DFT results

crystal  symmetry  case  method  remark  ΔP_iso, saddle minus orientation-averaged ground state, positive when expanding the crystal [eV]
rutile GeO2  P42/mnm  Al migration by the interstitial mechanism, path: the lowest for long-range travel along one line, charge +3  HSE06  not checked against measurements  2.8
Ge  -  Be_i diffusion, path: the lowest for long-range travel, charge +2  r2SCAN  this method missed its lab check  -1.3
AsGa  -  Ti_i diffusion, path: the lowest for long-range travel, charge +1  PBEsol  the same calculation in r2SCAN missed its lab check  6.1